| formula | space group | functional | remark | highest zone-center phonon frequency [cm⁻¹] |
|---|---|---|---|---|
| NiRhAl2 | P3m1 | SevenNet-l3i5 (machine-learned potential) | without LO-TO splitting | 352 |
| RbCsH2S2 | #6 | MACE-MPA-0 (machine-learned potential) | without LO-TO splitting | 2629 |